LAK predicts that a neutral copper antisite on the ruthenium site in Al$_4$CuRu (R-3m) (24-atom simulation cell) has a density of states within about 0.4 eV of the Fermi energy of 0.370 states/eV per atom.

GGA-PBE predicts that PtNiAs$_4$ (P2$_1$/c) has a density of states within about 0.4 eV of the Fermi energy of 0.223 states/eV per atom, a G$_{VRH}$ of 69.13 GPa, an aggregate Young's modulus Y (VRH) of 174.4 GPa, a Γ-point frequency of the computational cell's topmost phonon branch of 270.3 cm⁻¹, a Poisson's ratio ν$_H$ in the Hill approximation of 0.262 and a longitudinal sound velocity v$_l$ (polycrystalline) of 4.957 km/s.

GGA-PBEsol gives SnIr$_3$O$_8$ (P2/m) a density of states within about 0.4 eV of the Fermi energy of 0.409 states/eV per atom.

vdW-DF predicts that a hafnium-for-yttrium substitution in C15 Ir$_2$Y (on 1 of 8 sublattice sites) has a density of states within about 0.4 eV of the Fermi energy of 0.735 states/eV per atom.

GGA-PBEsol predicts that a zinc-for-cobalt substitution in NiCoSi$_4$ (P4/mmm) (on 1 of 4 sublattice sites) has a density of states within about 0.4 eV of the Fermi energy of 0.260 states/eV per atom.

DFT-LDA predicts that MgMn6SnGe5 (P-6m2) has a density of states within about 0.4 eV of the Fermi energy of 0.756 states/eV per atom, a spin polarization P close to the Fermi level of -0.47 % and a maximum spin magnetic moment on a single atom of 2.005 μB.

GGA-PBEsol gives a zinc-for-cobalt substitution in NiPdCo (P-3m1) (25% Zn doping) a density of states within about 0.4 eV of the Fermi energy of 1.210 states/eV per atom, a spin polarization P close to the Fermi level of -59.91 %, a total spin magnetic moment of the cell of 8.438 μB and a maximum spin magnetic moment on a single atom of 1.813 μB.

PBE+D3(BJ) predicts that an indium-for-tungsten substitution in WNbS$_4$ (P-3m1) (25% In doping) (remark: doubtful) has a density of states within about 0.4 eV of the Fermi energy of 0.424 states/eV per atom.